Computed values

[DFT-r2SCAN] RbLiAg2Br4 (I222), neutral antisite Ag on the Rb sublattice, supercell of 32 atoms: calculated largest spacing between adjacent energy levels near the Fermi level = 1.944 eV, calculated energy separation between the highest filled and lowest empty states = 1.944 eV
[MACE-MPA-0 (machine-learned potential)] MgZnGa4O8 (R3m), neutral O vacancy (next to 3 Ga and 1 Mg), 28-atom cell, from the pure elements: ΔE_f = 4.96 eV
[rMS-RPBEl] Fe2Pd (Fd-3m), neutral antisite Fe on the Pd sublattice, 24-atom cell, Pd-rich growth conditions (remark: doubtful: it includes the strain energy of another functional's geometry): ΔE_f = 1.03 eV
[DFT-r2SCAN] Mg2ZrRh (P4mm), (110) facet, 6.9 Å slab: mean nearest-neighbor separation = 2.775 Å, film thickness (nucleus to nucleus) = 4.692 Å, minimum interatomic distance = 2.574 Å
[DFT-PBEsol] Cu2HgSiS4 (I-42m): formation energy from the elements = -0.44 eV/atom
[PET-OMAD-S (machine-learned potential)] Ir2Pt (P-3m1), (0001) surface, 6.7 Å film: E_surf = 2.82 J m-2
[r²SCAN+D3(BJ)-ATM] RbTlS5 (Cm): calculated largest spacing between adjacent energy levels near the Fermi level = 1.601 eV, calculated energy separation between the highest filled and lowest empty states = 1.601 eV
[HISS] dititanium carbide (Ti2C) (P-3m1), neutral native Ti interstitial, supercell of 27 atoms: density of states N(E) averaged over approximately E_F ± 0.4 eV = 0.551 states/eV per atom
[SCAN+rVV10] PdGaO2 (P63/mmc): density of states N(E) averaged over approximately E_F ± 0.4 eV = 0.126 states/eV per atom
[HSEsol] RhNi (I41/amd), (100) facet, 9.0 Å slab: calculated band-gap energy = 0.00 eV
[DFT-HSE06] PdNi5 (P-3m1), (10-10) facet, 6.6 Å slab: calculated band-gap energy = 0.00 eV
[PBEsol+DMFT] Mn3Ga4 (R-3m), (0001) facet, 13.0 Å slab: largest persistent d-electron local moment in the paramagnet = 2.769 μ_B, largest instantaneous d-shell magnetic moment = 3.105 μ_B
[DFT-r2SCAN] MoCo2Ni (I-4m2): formation energy from the elements = 0.07 eV/atom
[HSE06+D3(BJ)] ICl (Cm), neutral Cl vacancy (1-fold site), 32-atom cell: calculated largest spacing between adjacent energy levels near the Fermi level = 1.814 eV, calculated energy separation between the highest filled and lowest empty states = 0.506 eV, net spin magnetisation per cell = 1 μ_B, largest atomic spin magnetic moment = 0.363 μ_B
[DFT-HSE06] Zr3PtPd2Al3 (P-62m), (10-10) surface, 17.9 Å film: calculated band-gap energy = 0.00 eV
[DFT-PBEsol] Mg5VO6 (C2/m): bulk modulus K = 165 GPa
[DFT-HSE06] MoCo2Al (P4/mmm), (110) facet, 3.8 Å slab (remark: doubtful: it includes the strain energy of another functional's geometry): E_surf = 2.85 J m-2
[DFT-PBEsol] CrCo4 (I4/m), (110) surface, 11.6 Å film (remark: doubtful): work function Φ = 4.47 eV
[DFT-HSE06] CaPd2Au4 (I4/mmm), Cd substituting for Au, 1 of 16 replaced: density of states N(E) averaged over approximately E_F ± 0.4 eV = 0.239 states/eV per atom
[PET-OMat-S (machine-learned potential)] HgZn3S3Te (P3m1): lowest zone-center optical phonon frequency (negative if imaginary) = 32.41 cm^-1
[r²SCAN+rVV10] RhRu3Ni2 (Pm) (remark: doubtful: a missing or small moment may come from starting with too little spin, or none): density of states N(E) averaged over approximately E_F ± 0.4 eV = 1.265 states/eV per atom
[DFT-r2SCAN] SnZnS2, In substituting for Zn in a sheet, 1 of 8 replaced (remark: doubtful): electron affinity = 4.64 eV
[HSE03] TaRhCu2 (I-4m2), neutral antisite Rh on the Cu sublattice (site 1 of 2), supercell of 36 atoms: density of states N(E) averaged over approximately E_F ± 0.4 eV = 0.398 states/eV per atom
[vdW-DF3-opt2] Zr6Ru5Pd (Immm), (001) facet, 20.7 Å slab: density of states N(E) averaged over approximately E_F ± 0.2 eV = 0.667 states/eV per atom